DFT results

RPBE//r2SCAN+rVV10 predicts that the reaction N-AlMe2* + NH2 → N-AlMe(NH2)* + Me (ligand's substitution by a radical; following N-H* + AlMe3 → N-AlMe2* + CH4; the grafted Al is bonded to one N and one NH2 of the surface) on AlN(10-10) passivated with NH2 on Al and H on N, one on each top-layer atom (surface supercell of 0.93 nm²) (remark: not checked against measurements) has an activation energy with respect to the adsorbed reactant of 0.94 eV, a transition state energy with respect to the isolated reactants of 0.95 eV and a ΔE‡_rev (adsorbed products) of 2.03 eV. PBEsol ΔSCF on r2SCAN+rVV10 geometries gives a C atom (in C7H9Ru; bonded to H, 2 C and Ru; one of 4 alike) of the adsorbed product of the step N-H* + Ru(EtCp)2 → N-Ru(EtCp)* + EtCpH on β-Si3N4(0001) with 6.0 NH2 and 6.0 NH per nm² (coverage 0.67 per nm²) (remark: not checked against measurements; the product may have lower forms) a core-level C 1s binding-energy shift (relative to C bonded to H, 2 C and Ru in gaseous Ru(EtCp)2, the lower in binding energy of 2 such) of -1.22 eV. TASK predicts that an Al vacancy near the interface of Si3N4 on polar Al0.25Ga0.75N surfaces (Al0.25Ga0.75N (000-1) N-face against Si3N4, interface 2, 1.4 Å into Al0.25Ga0.75N, site bonded to 4 N) (remark: one site in one model; includes a wider rearrangement of the stack; not converged with the cell's size; the same calculation in HSE06 missed its lab check) has a U_eff (q = -2) of 1.06 eV. HSE06 hybrid DFT gives interstitial H near the interface of HfO2 on Ga-terminated GaAs(001) (4.4 Å into the amorphous HfO2 from interface 2, the lower cation-terminated (001) face of GaAs against HfO2, bonded to 1 O at charge +1, bonded to 2 Hf at charge -1) (remark: one site in one model; shallow levels aren't counted; includes a wider rearrangement of the stack) a stable charge state across the GaAs band gap of 1 e.